## Hg$_{4}$MgSTe$_{4}$ (space group #119)
DFT (PBEsol) results
ΔH$_{f}$: -0.3 eV atom⁻¹

## Ru$_{4}$CrMn$_{3}$ (space group #229)
DFT (r2SCAN) results
ΔH$_{f}$: 0.0 eV atom⁻¹

## TaNb (space group Cmme)
hybrid DFT (HSE06) results
ΔH$_{f}$: 0.0 eV atom⁻¹

## AlGa$_{3}$InP$_{5}$ (space group #44)
optB88-vdW results
remark: doubtful: it includes the strain energy of another functional's geometry
ΔH$_{f}$: -0.4 eV atom⁻¹

## KSeO$_{2}$F (potassium fluoroselenite) (space group #11)
DFT (r2SCAN) results
ΔH$_{f}$: -1.7 eV atom⁻¹

## MgLa (space group #74)
LAK results
remark: doubtful: it includes the strain energy of another functional's geometry
ΔH$_{f}$: -0.1 eV atom⁻¹
expt.: MgLa (ζ): formation enthalpy = -0.0933 eV/atom

## Hg$_{3}$CdSe$_{2}$Te$_{2}$ (space group #35)
DFT (r2SCAN) results
ΔH$_{f}$: -0.3 eV atom⁻¹

## LuPd (space group Cmcm)
hybrid DFT (HSE06) results
ΔH$_{f}$: -1.1 eV atom⁻¹

## Zn2TiPbO6 (space group R3)
hybrid DFT (HSE06) results
ΔH$_{f}$: -1.7 eV atom⁻¹

## VPO$_{5}$ (vanadyl phosphate) (space group #129)
DFT (r2SCAN) results
remark: doubtful: it includes the strain energy of another functional's geometry
ΔH$_{f}$: -2.4 eV atom⁻¹
expt.: VPO5 (phase not stated): formation enthalpy = -1658.5 kJ/mol (298 K)

## InRbSe (space group #63)
BEEF-vdW results
ΔH$_{f}$: -0.8 eV atom⁻¹

## Ti2Ge (space group P-62m)
DFT (PBEsol) results
ΔH$_{f}$: -0.7 eV atom⁻¹

## Pt$_{3}$Ti$_{2}$ZrGeSi$_{2}$ (space group #8)
optB88-vdW results
remark: doubtful: it includes the strain energy of another functional's geometry
ΔH$_{f}$: -0.9 eV atom⁻¹

## Mg2BeTe3 (space group Cc)
hybrid DFT (HSE06) results
ΔH$_{f}$: -0.8 eV atom⁻¹

## Ge$_{3}$Te$_{4}$ (space group #166)
r²SCAN+rVV10 results
ΔH$_{f}$: 0.0 eV atom⁻¹

## YNa$_{2}$SbTe$_{4}$ (space group #10)
MACE-MPA-0+D3(BJ) (machine-learned potential) results
ΔH$_{f}$: -0.9 eV atom⁻¹

## ScCa$_{2}$S$_{3}$ (space group #164)
DFT (PBEsol) results
ΔH$_{f}$: -2.1 eV atom⁻¹

## Au$_{2}$KP$_{2}$ (space group #139)
rVV10 results
ΔH$_{f}$: -0.2 eV atom⁻¹

## TlNaS (space group #156)
DFT (r2SCAN) results
ΔH$_{f}$: -0.8 eV atom⁻¹

## ordered Ca$_{0.75}$Sr$_{0.25}$O (space group #65)
hybrid DFT (HSE06) results
remark: doubtful: two programs disagree under PBEsol
ΔH$_{f}$: -2.9 eV atom⁻¹

## Al$_{2}$GaBAs$_{4}$ (space group #156)
hybrid DFT (HSE06) results
ΔH$_{f}$: -0.3 eV atom⁻¹

## PbInNb (space group #63)
DFT-LDA results
remark: doubtful: it includes the strain energy of another functional's geometry
ΔH$_{f}$: 0.2 eV atom⁻¹

## Cd$_{3}$Ca$_{2}$SrO$_{6}$ (space group #12)
r²SCAN+rVV10 results
ΔH$_{f}$: -2.3 eV atom⁻¹

## AuLiTe (space group #186)
PBEsol+D3(BJ) results
ΔH$_{f}$: -0.5 eV atom⁻¹